## 1T-Sc$_2$CCl$_2$ [P$\bar{3}$m1, trigonal]
r2SCAN+D4 results
density: 3.16 g/cm³
energy above competing phases: -59 meV/atom

## ErAlWO$_6$ [P312, trigonal]
DFT-r2SCAN results
density: 7.58 g/cm³
energy above competing phases: 28 meV/atom

## BN [P6$_3$/mmc, hexagonal]
DFT-r2SCAN results
density: 2.21 g/cm³
energy above competing phases: -1241 meV/atom
cohesive energy: 6.87 eV/atom
measured: density 2.26 g/cm³ (hexagonal, polycrystal, pyrolytic BN, zero porosity), cohesive energy 6.6 eV per atom (hexagonal)

## PbGeBrF$_3$ [P3m1, trigonal]
DFT-r2SCAN results
density: 5.46 g/cm³
cohesive energy: 3.77 eV/atom

## Sc3AlBr3 [Pm-3m]
DFT-PBEsol results
density: 4.10 g/cm³
states at Fermi level: 0.24 per eV per atom

## ordered HgBr$_{0.5}$Cl$_{0.5}$ [Pnma, orthorhombic]
DFT-r2SCAN results
density: 7.14 g/cm³
energy above competing phases: 2 meV/atom
cohesive energy: 1.50 eV/atom

## RbIClF [P2$_1$/m, monoclinic]
r2SCAN+rVV10 results
density: 3.66 g/cm³
cohesive energy: 2.77 eV/atom

## LiV3Au2H4 [P4/mmm], no spin
DFT-r2SCAN results
density: 9.58 g/cm³
cohesive energy: 3.37 eV/atom
states at Fermi level: 0.664 per eV per atom

## CrP$_2$ [Pnnm, orthorhombic]
DFT-r2SCAN results
density: 4.17 g/cm³
energy above competing phases: 11 meV/atom
cohesive energy: 3.84 eV/atom

## SrSnGe [Cmcm, orthorhombic]
DFT-r2SCAN results
density: 5.21 g/cm³
energy above competing phases: 139 meV/atom
cohesive energy: 3.43 eV/atom
states at Fermi level: 0.51 per eV per atom

## BaPd2Bi2 [P21/m]
r2SCAN+rVV10 results
density: 9.80 g/cm³
energy above competing phases: -56 meV/atom
cohesive energy: 3.95 eV/atom
states at Fermi level: 0.49 per eV per atom

## RbTaO$_3$ [R3m, rhombohedral]
DFT-r2SCAN results
density: 7.87 g/cm³
energy above competing phases: 21 meV/atom
cohesive energy: 6.28 eV/atom

## Hf$_3$GeO$_8$ [P2, monoclinic]
DFT-r2SCAN results
density: 8.97 g/cm³
energy above competing phases: 70 meV/atom
cohesive energy: 7.05 eV/atom

## NaBi$_2$InO$_6$ [R3, rhombohedral]
DFT-r2SCAN results
density: 7.88 g/cm³
energy above competing phases: 51 meV/atom
cohesive energy: 3.88 eV/atom

## Li$_5$(O$_2$)F$_3$ [R3m, rhombohedral]
DFT-r2SCAN results
density: 2.52 g/cm³
energy above competing phases: 42 meV/atom
cohesive energy: 4.08 eV/atom

## delafossite CuScO$_2$ [R$\bar{3}$m, rhombohedral]
r2SCAN+rVV10 results
density: 4.63 g/cm³
energy above competing phases: 21 meV/atom
cohesive energy: 6.13 eV/atom

## Li$_3$FeF$_6$ [C2, monoclinic]
r2SCAN+U results
density: 3.10 g/cm³
energy above competing phases: 21 meV/atom

## NaMg$_2$Pt$_2$ [I4/mmm, tetragonal]
DFT-r2SCAN results
density: 7.51 g/cm³
cohesive energy: 3.68 eV/atom
states at Fermi level: 0.272 per eV per atom

## alpha-K$_2$Te$_2$
r2SCAN+rVV10 results
density: 3.31 g/cm³
energy above competing phases: 22 meV/atom
cohesive energy: 2.71 eV/atom

## ThGeSiN4 [No. 82]
DFT-r2SCAN results
density: 6.86 g/cm³
energy above competing phases: 71 meV/atom
cohesive energy: 5.83 eV/atom

## BaLuTe$_2$ [R$\bar{3}$m, rhombohedral]
r2SCAN+rVV10 results
density: 7.03 g/cm³
energy above competing phases: 38 meV/atom
cohesive energy: 4.65 eV/atom
states at Fermi level: 0.43 per eV per atom

## MoRu [Pmma, orthorhombic]
DFT-r2SCAN results
density: 11.24 g/cm³
energy above competing phases: 114 meV/atom
cohesive energy: 5.88 eV/atom
states at Fermi level: 1.12 per eV per atom

## YbZnAlH [P4/nmm, tetragonal]
DFT-PBE results
density: 7.08 g/cm³
energy above competing phases: 32 meV/atom
cohesive energy: 2.52 eV/atom
states at Fermi level: 0.57 per eV per atom

## AgBiSeCl2 [No. 63]
r2SCAN+rVV10 results
density: 6.21 g/cm³
cohesive energy: 2.98 eV/atom

## AlB2-type ScZn$_2$
r2SCAN+rVV10 results
density: 5.76 g/cm³
energy above competing phases: -31 meV/atom
cohesive energy: 2.93 eV/atom
states at Fermi level: 0.55 per eV per atom

## Cs2SnI6 [Fm-3m]
r2SCAN+rVV10 results
density: 4.86 g/cm³
energy above competing phases: -34 meV/atom
cohesive energy: 2.61 eV/atom

## K6HgTeSe3 [P63mc]
r2SCAN+rVV10 results
density: 3.52 g/cm³
energy above competing phases: 1 meV/atom
cohesive energy: 2.70 eV/atom

## CsRbPtP$_2$ [Cmcm, orthorhombic]
r2SCAN+rVV10 results
density: 5.26 g/cm³
energy above competing phases: 31 meV/atom
cohesive energy: 3.61 eV/atom

## LiPd4Al3 [Im-3m]
DFT-r2SCAN results
density: 7.69 g/cm³
energy above competing phases: 8 meV/atom
cohesive energy: 4.45 eV/atom
states at Fermi level: 0.38 per eV per atom

## CdIn$_2$I$_8$ [P$\bar{3}$, trigonal]
rev-vdW-DF2 results
density: 4.50 g/cm³

## Ca2InS2Br3 [C2/m]
DFT-r2SCAN results
density: 3.44 g/cm³
energy above competing phases: 88 meV/atom
cohesive energy: 3.82 eV/atom

## KNa$_2$BeF$_5$ [I4/mcm, tetragonal]
DFT-r2SCAN results
density: 2.87 g/cm³
energy above competing phases: 26 meV/atom
cohesive energy: 4.43 eV/atom